DFT results

Q: What does BLYP give for substitutional mercury on the potassium site in perovskite KMgF3 (1 in 7)?
A: The net spin magnetisation per cell is 0.999 μB and the max. atomic spin moment ms is 0.506 μB.

Q: What does LDA give for a neutral Mn vacancy in MnO (R-3m) (28-atom cell)?
A: The net spin magnetisation per cell is 3 μB and the max. atomic spin moment ms is 4.618 μB.

Q: What does PBE give for substitutional iron on the nickel site in NiO (R-3m) (1 in 14) (remark: doubtful: the moment doesn't fit the electron count, so bands are partly filled on this k-mesh)?
A: The net spin magnetisation per cell is 2.201 μB and the max. atomic spin moment ms is 3.479 μB.

Task: estimate the PBE result for substitutional mercury on the aluminum site in ScAlCl6 (R-3) (1 in 4).
Answer: net spin magnetisation per cell 1 μB and max. atomic spin moment ms 0.081 μB

Task: estimate the PBE result for a neutral N vacancy (next to 1 Si) in ZnSiN2 (R3m) (28-atom cell).
Answer: net spin magnetisation per cell 0.999 μB and max. atomic spin moment ms 0.141 μB

Q: What does PBE give for a neutral tantalum monovacancy (6-fold site) in LaAlTa2O8 (C2) (36-atom cell) (remark: doubtful: the cell isn't fully relaxed)?
A: The net spin magnetisation per cell is 0.999 μB and the max. atomic spin moment ms is 0.130 μB.

Task: estimate the PBEsol result for a neutral selenium-on-bismuth antisite in NaBiSe2 (R3m) (32-atom cell) (remark: doubtful).
Answer: net spin magnetisation per cell 0.091 μB and max. atomic spin moment ms 0.016 μB

Task: estimate the PBEsol result for substitutional carbon on the nitrogen site in ordered Ga0.25Al0.75N (P-43m) (1 in 16).
Answer: net spin magnetisation per cell 0.999 μB and max. atomic spin moment ms 0.248 μB